4H-SiC (P63mc), interstitial Ti, 4H polytype, charge 0, spin 1, about Cs symmetry, nucleus: Ti with 6 C at 2.13 to 2.36 Å and 6 Si at 2.20 to 2.46 Å, part of the defect and with the most spin by DD-PBE0 on HSE06 geometries (remark: the ground state is unsure) => net spin within the atom's Voronoi cell 0.966 electrons
Si, selenium–vacancy defect pair (SeSi–VSi), charge 0, spin 1, about C3v symmetry, nucleus: Si with 4 Si at 2.36 Å, 3.96 Å from the atom with the most spin, mean of 3 alike by HSE06 (remark: the ground state is unsure) => net spin within the atom's Voronoi cell 0.024 electrons, local s-channel spin population (PAW-sphere projection) 0.002 electrons, p-projected spin magnetization within the atom's PAW sphere 0.009 electrons, N_d↑ − N_d↓ in the atom's PAW sphere 0.001 electrons
monoclinic HfO₂ (P2₁/c), carbon in an interstitial position (Cᵢ), charge -1, spin 1/2, about C1 symmetry, nucleus: Hf with 7 O at 2.04 to 2.28 Å and 1 C at 2.51 Å, 2.51 Å from the atom with the most spin by HSE06 (remark: this charge is never the stable one) => net spin within the atom's Voronoi cell 0.072 electrons, p-projected spin magnetization within the atom's PAW sphere 0.001 electrons, N_d↑ − N_d↓ in the atom's PAW sphere 0.062 electrons